Computed values

1. orthorhombic IrSr3O5 (space group Immm): DFT (r2SCAN) magnetisation 0.00 T, lead of parallel spins over the best other order -27 meV per magnetic atom